First-principles data

TASK predicts that Cd3ZnTeS3 [Pmm2] (remark: doubtful) has a direction-averaged hole mass m_h (harmonic mean) of 0.392 m_0.

HSE12 gives GeSc3Se2 [Immm] (remark: without LO-TO splitting) an ω_max(Γ) of 266 cm-1.

r2SCAN+SOC gives In4NP3 [R3m] (remark: doubtful: the average over energy may be far from the value at the Fermi level itself, and can even change the other way) a D(E) averaged from about 0.2 eV below to about 0.2 eV above E_F of 0.044 states/eV per atom.

GGA-PBEsol predicts that AgAu3Li4Se4 [C2/m] has a mean atomic volume of 21.2 A^3/atom.

r²SCAN gives α-Zn2V2O7 [C2/c] (+1.5% shear strain between [010] and [100]) (remark: without LO-TO splitting) an ω_max(Γ) of 980 cm-1.

vdW-DF2 gives CaIrNiSi2 [I-4m2] a computed energy band gap of 0.00 eV.

BEEF-vdW gives O2S3Sb2Sr2 [C2/m] ((001)-plane biaxial strain: -2.4%) a strain energy of 9.182 meV atom⁻¹ and a mean in-plane stress (negative in compression) of -2.708 GPa.

r²SCAN gives face-centered cubic Ru a maximum zone-centre phonon frequency ω_max of the modelled cell of 139.9 cm-1, a Voigt-Reuss-Hill Poisson ratio ν_VRH of 0.260, a speed of sound (longitudinal, polycrystalline) of 6.914 km/s, a transverse sound velocity v_t of the polycrystalline aggregate of 3.939 km/s and a Debye temperature from elastic constants of 545.9 K. Experimentally, Ru (P63/mmc) has a longitudinal speed of sound of 6.534 km/s (298 K) and a Debye temperature of 600 K (0 K). Experimentally, Ru (hcp, P63/mmc) has a Poisson's ratio of 0.25 (298 K, annealed) and a transverse speed of sound of 3740 m/s.

r2SCAN+D3(BJ) gives Re2MoS5Se [Cm] a lowest Γ-point phonon frequency excluding acoustic modes (imaginary reported as negative) of 95.95 cm-1.

r2SCAN+D3(BJ)-ATM gives CaO16W4Zn3 [P2] a computed energy band gap of 3.52 eV.

CHGNet 0.3.0 (machine-learned potential) gives Cu2NiSc3 [Cmmm] (at 8 GPa) a lowest Γ-point phonon frequency excluding acoustic modes (imaginary reported as negative) of 36.99 cm-1.

HSE06+D3(BJ) predicts that Cl6F2HLa3 [Cm] has an incompressibility of 35 GPa.